Cr2 N5 W3 [P-6m2], V<sub>Cr</sub><sup>0</sup> defect, 40-atom cell; r²SCAN; mean outward relaxation of the nearest neighbours around the defect: 0.106 Å; maximum host-atom displacement: 0.371 Å
Al1 As1 Ga1 P1 [P3m1], As<sub>Al</sub><sup>0</sup> defect, 36-atom cell; r²SCAN; mean outward relaxation of the nearest neighbours around the defect: 0.131 Å; maximum host-atom displacement: 0.160 Å
Hg1 S3 Se1 Zn3 [R3m], V<sub>Se</sub><sup>0</sup> defect, 32-atom cell; HSE; mean outward relaxation of the nearest neighbours around the defect: -0.220 Å; maximum host-atom displacement: 1.767 Å
spinel mercury indium sulfide, S<sub>Hg</sub><sup>0</sup> defect, 28-atom cell; HSE; mean outward relaxation of the nearest neighbours around the defect: -0.077 Å; maximum host-atom displacement: 0.415 Å
Au4 In1 Si1 [P-1], V<sub>Au</sub><sup>0</sup> defect (site 4 of 4), 36-atom cell; GGA-PBEsol (remark: doubtful: the result may have an error that comes from the set-up or the analysis); mean outward relaxation of the nearest neighbours around the defect: -0.080 Å
Pd12 Ta1 Y3 [P4/mmm], V<sub>Pd</sub><sup>0</sup> defect (site 1 of 5), 32-atom cell; r²SCAN; mean outward relaxation of the nearest neighbours around the defect: -0.010 Å; maximum host-atom displacement: 0.027 Å
Ge2 Sn1 Sr2 [P4/mbm], Sn<sub>Ge</sub><sup>0</sup> defect, 30-atom cell; r²SCAN (remark: doubtful: the cell's symmetry or starting geometry may have kept it from a lower structure); mean outward relaxation of the nearest neighbours around the defect: 0.101 Å; maximum host-atom displacement: 0.101 Å
Ni3Sn7 [Im-3m], neutral Sn vacancy (7-fold site), 40-atom cell; r²SCAN; mean outward relaxation of the nearest neighbours around the defect: -0.218 Å; maximum host-atom displacement: 0.660 Å
S5 Se3 Ta2 W2 [P3m1], V<sub>Se</sub><sup>0</sup> defect (site 3 of 3), 36-atom cell; r²SCAN+D3(BJ); mean outward relaxation of the nearest neighbours around the defect: 0.185 Å; maximum host-atom displacement: 0.513 Å
Ga2 In2 S3 Te1 [Pm], Te<sub>In</sub><sup>0</sup> defect (6-fold site), 32-atom cell; r²SCAN; mean outward relaxation of the nearest neighbours around the defect: 0.074 Å; maximum host-atom displacement: 0.363 Å
Ir1 La6 Te2 [P31m], V<sub>Te</sub><sup>0</sup> defect, 27-atom cell; r²SCAN; mean outward relaxation of the nearest neighbours around the defect: 0.022 Å; maximum host-atom displacement: 0.067 Å
Mg1 Pt2 Sc3 [Pmc2<sub>1</sub>], Mg<sub>Pt</sub><sup>0</sup> defect (next to 4 Mg and 5 Sc), 24-atom cell; r²SCAN; mean outward relaxation of the nearest neighbours around the defect: 0.129 Å; maximum host-atom displacement: 0.331 Å
Ba1 Co1 O5 Ta1 [C2/c], V<sub>Ba</sub><sup>0</sup> defect, 32-atom cell; HSE; mean outward relaxation of the nearest neighbours around the defect: 0.056 Å; maximum host-atom displacement: 0.260 Å
CuAl2O4 [Fd-3m], neutral Cu-on-Al antisite, 28-atom cell; r²SCAN; mean outward relaxation of the nearest neighbours around the defect: 0.086 Å; maximum host-atom displacement: 0.094 Å
Cu1 S3 Se1 Sn2 [R-3m], V<sub>S</sub><sup>0</sup> defect, 28-atom cell; r²SCAN (remark: doubtful: a label or description may not fit the structure that was computed); mean outward relaxation of the nearest neighbours around the defect: 0.496 Å
RhCu5 [R32], neutral Cu vacancy (next to 10 Cu and 2 Rh), 24-atom cell; r²SCAN; mean outward relaxation of the nearest neighbours around the defect: -0.018 Å; maximum host-atom displacement: 0.042 Å
Ge3 N1 Ti5 [P6<sub>3</sub>/mcm], V<sub>N</sub><sup>0</sup> defect, 36-atom cell; r²SCAN; mean outward relaxation of the nearest neighbours around the defect: 0.097 Å; maximum host-atom displacement: 0.097 Å
Mo2 S5 Se3 V2 [Pm], Se<sub>Mo</sub><sup>0</sup> defect (next to 6 S), 24-atom cell; r²SCAN+D3(BJ); mean outward relaxation of the nearest neighbours around the defect: 0.120 Å; maximum host-atom displacement: 0.190 Å
Mg4 S7 Se1 Zn4 [Pm], V<sub>S</sub><sup>0</sup> defect (site 7 of 7), 32-atom cell; HSE; mean outward relaxation of the nearest neighbours around the defect: -0.192 Å; maximum host-atom displacement: 0.513 Å
In5 Ir1 Zr1 [P4/mmm], V<sub>In</sub><sup>0</sup> defect (12-fold site), 28-atom cell; r²SCAN; mean outward relaxation of the nearest neighbours around the defect: -0.065 Å; maximum host-atom displacement: 0.153 Å
Cs2 K2 Sb2 Zn1 [R-3m], Sb<sub>Zn</sub><sup>0</sup> defect, 28-atom cell; r²SCAN; mean outward relaxation of the nearest neighbours around the defect: -0.023 Å; maximum host-atom displacement: 1.611 Å
Mg2 S8 Sc1 Ti3 [R-3m], Sc<sub>Ti</sub><sup>0</sup> defect, 28-atom cell; r²SCAN; mean outward relaxation of the nearest neighbours around the defect: 0.067 Å; maximum host-atom displacement: 0.083 Å
Sn5Ge5Si2 [Cm], neutral Si vacancy (site 2 of 2), 36-atom cell; r²SCAN (remark: doubtful: a label or description may not fit the structure that was computed); mean outward relaxation of the nearest neighbours around the defect: -0.501 Å
Au2 Cu4 La3 [C2/m], La<sub>Au</sub><sup>0</sup> defect, 27-atom cell; r²SCAN; mean outward relaxation of the nearest neighbours around the defect: 0.067 Å; maximum host-atom displacement: 0.419 Å
Ag1 Hf1 Zn14 [Amm2], V<sub>Zn</sub><sup>0</sup> defect (next to 2 Ag, 2 Hf and 7 Zn), 32-atom cell; GGA-PBEsol; mean outward relaxation of the nearest neighbours around the defect: -0.075 Å; maximum host-atom displacement: 0.447 Å
C1 Cr2 N3 Ti2 [R-3m], Cr<sub>Ti</sub><sup>0</sup> defect, 32-atom cell; r²SCAN; mean outward relaxation of the nearest neighbours around the defect: -0.010 Å; maximum host-atom displacement: 0.050 Å
Ga1 Sb3 Zr2 [P-4m2], Zr<sub>Sb</sub><sup>0</sup> defect (9-fold site), 24-atom cell; r²SCAN; mean outward relaxation of the nearest neighbours around the defect: 0.015 Å; maximum host-atom displacement: 0.176 Å
ordered Cd<sub>0.5</sub>Zn<sub>0.5</sub>O [I-42d], V<sub>Zn</sub><sup>0</sup> defect, 32-atom cell; r²SCAN; mean outward relaxation of the nearest neighbours around the defect: 0.236 Å; maximum host-atom displacement: 0.240 Å
Ir1 Rh2 W1 [Amm2], V<sub>Rh</sub><sup>0</sup> defect (site 3 of 3), 32-atom cell; r²SCAN; mean outward relaxation of the nearest neighbours around the defect: -0.040 Å; maximum host-atom displacement: 0.080 Å
In8 S3 Se4 Te1 [Pm], S<sub>Se</sub><sup>0</sup> defect (site 4 of 4), 32-atom cell; r²SCAN+D3(BJ); mean outward relaxation of the nearest neighbours around the defect: -0.029 Å; maximum host-atom displacement: 0.037 Å
Ga4AlBP6 [P3m1], neutral Ga vacancy (site 4 of 4), 48-atom cell; r²SCAN; mean outward relaxation of the nearest neighbours around the defect: -0.132 Å; maximum host-atom displacement: 0.154 Å
Sc2 Se1 [P-3m1], V<sub>Sc</sub><sup>0</sup> defect, 27-atom cell; r²SCAN; mean outward relaxation of the nearest neighbours around the defect: -0.135 Å; maximum host-atom displacement: 0.214 Å